Calculated properties

## nitrogen replacing a dangling-bond silicon atom back-bonded to three carbon atoms close to the interface of SiO2 with the polar surfaces of 4H-SiC, 0.8 Å deep in 4H-SiC, interface 1, Si-face (0001) 4H-SiC/SiO2
HISS results
remark: one site in one model; the same calculation in HSE06 missed its lab check
ε(+1/0) − E_VBM, 4H-SiC: 1.09 eV
ε(0/-1) − E_VBM, 4H-SiC: 3.58 eV